| formula | symmetry | case | theory | remark | work function [eV] |
|---|---|---|---|---|---|
| (10-10) trigonal SrAu2AgZn2 surface | P-3m1, #164 | film thickness 15.4 Å | GGA-PBEsol | - | 4.18 |
| RuCo4Al5 | - | thin film exposing the (101) face, ≈11-Å-thick layer, film plane {510} in the underlying cubic frame, outermost Al exchanged for Ge | r²SCAN | doubtful | 4.28 |
| (100) tetragonal YbNi2Si2 surface | I4/mmm, #139 | film thickness 5.8 Å | r²SCAN | - | 4.04 |
| (110) cubic NbMnRuIr surface | F-43m, #216 | film thickness 6.5 Å | vdW-DF | - | 4.30 |
| (100) tetragonal MgZr2As2 surface | P4/mbm, #127 | film thickness 14.6 Å | SG4 | - | 3.94 |
| (010) monoclinic W2Ga2Al7 surface | C2/m, #12 | film thickness 12.2 Å | rMS-RPBEl | - | 3.91 |
| (110) tetragonal Zr4CoAg surface | P4/mmm, #123 | film thickness 4.5 Å | HSE | doubtful | 3.70 |
| CaAu4Cd2 | I4/mmm | (100) surface, 3.5 Å film | r²SCAN | - | 4.85 |
| (001) orthorhombic CaMgIn surface | Pnma, #62 | film thickness 8.7 Å | LDA | - | 3.32 |
| TaNb2W3 | P4/mmm | (110) surface, 9.1 Å film | optPBE-vdW | - | 4.78 |
| (10-10) hexagonal Sc3PtGa2Al3 surface | P-62m, #189 | film thickness 5.8 Å | GGA-PBEsol | - | 3.69 |
| UAuSn | P63/mmc | (11-20) surface, 7.5 Å film | r²SCAN | - | 3.94 |